Computed values

According to hybrid DFT (HSE06), N_O in amorphous In-Ga oxide (In:Ga = 1:2) (site-averaged) (remark: a learned potential made the glass; not checked against measurements, and a related check on crystals missed; a single hole may be bound too weakly) has a donor ionization energy (+1/0) of 0.94 eV, a (0/-1) CTL below the CBM of 1.15 eV, a (+1/0) CTL above the VBM of 1.98 eV and an acceptor ionization energy (0/-1) of 1.76 eV.

At the hybrid DFT (HSE06) level, F_O in amorphous In-Ga oxide (In:Ga = 1:5) (at the oxygen site whose three bonds to gallium measured 1.85, 1.90 and 1.91 Å before defect formation) (remark: a learned potential made the glass; not checked against measurements; one site in one model) shows a (+1/-1) CTL below the CBM of -0.01 eV.

At the hybrid DFT (HSE06) level, the self-trapped-hole peroxide state (q = +2) in a-In-Ga-Zn-O with In:Ga:Zn = 5:1:3 (on atoms within a few Å of an O site at the VBM, initially bonded to Zn (2.00 Å), In (2.09 Å) and In (2.14 Å)) (remark: a learned potential made the glass; not checked against measurements, and a related check on crystals missed; one site in one model) shows a (+2/0) CTL below the CBM of 1.22 eV and a (+2/0) CTL above the VBM of 0.99 eV.

At the DFT (r2SCAN) level, F on O's site in amorphous InGaZnO4 of low density (5.24 g/cm³) (at an O site originally bonded to Ga at 1.87 Å, In at 2.11 Å, In at 2.15 Å) (remark: a learned potential made the glass; not checked against measurements; one site in one model; in a larger cell the conduction band may take its electrons) shows a (+1/-1) CTL below the CBM of -0.82 eV.

According to HSE06 (relaxed in HSE06), F_O in amorphous In-Zn oxide (In:Zn = 1:3) (O site, originally CN = 4 with r(O–Zn) = 1.92, 1.96, 1.99, 2.02 Å) (remark: a learned potential made the glass; not checked against measurements; one site in one model; includes a lasting rearrangement of the glass) has a (+1/-1) CTL below the CBM of -1.33 eV.

According to DD-PBE0, oxygen vacancy in amorphous indium–zinc oxide (In:Zn atomic ratio 2:1) (168-atom supercell, sample 4) (remark: a learned potential made the glass; not checked against measurements) has a +2/0 transition level depth below the conduction band edge, from the global-minimum site of each charge state of -0.38 eV.

According to DD-PBE0, interstitial H in amorphous In-Ga-Zn oxide (In:Ga:Zn = 5:1:6) (162-atom sample no. 2) (remark: a learned potential made the glass; not checked against measurements) has a (+1/-1) transition level below the conduction band minimum (most stable site for each charge state, hydride only for charge -1) of -0.58 eV and a +1/-1 transition level depth below the conduction band edge, from the global-minimum site of each charge state of -0.24 eV.

According to HISS, oxygen vacancy (V_O) in amorphous indium gallium zinc oxide with In:Ga:Zn = 2:1:3 (162-atom supercell, sample 3) (remark: a learned potential made the glass; not checked against measurements; corrected for the glass's own relaxation) has a +2/0 transition level depth below the conduction band edge, from the global-minimum site of each charge state of -0.44 eV.

According to DD-PBE0, oxygen vacancy in amorphous indium–zinc oxide (In:Zn atomic ratio 1:5) (150-atom supercell, sample 2) (remark: a learned potential made the glass; not checked against measurements) has a +2/0 transition level depth below the conduction band edge, from the global-minimum site of each charge state of -0.29 eV.

According to HISS, an O vacancy in amorphous In-Zn oxide (In:Zn = 1:1) (162-atom sample no. 1) (remark: a learned potential made the glass; not checked against measurements; corrected for the glass's own relaxation) has a +2/0 transition level depth below the conduction band edge, from the global-minimum site of each charge state of 0.00 eV.

According to r²SCAN+rVV10 + SOC, Pb on B's site in free-standing monolayer h-BN (remark: the conduction band edge is a weakly bound state; such values missed their lab check) has a donor ionization energy (+1/0) of 5.54 eV and a (0/-1) CTL below the CBM of 3.53 eV.

According to DD-PBE0, F on O's site in amorphous In-Ga-Zn oxide (In:Ga:Zn = 3:2:1) (at an O site originally bonded to Ga at 1.87 Å, Zn at 2.04 Å, Zn at 2.09 Å, In at 2.10 Å) (remark: a learned potential made the glass; not checked against measurements; one site in one model) has a (+1/-1) CTL below the CBM of -0.62 eV.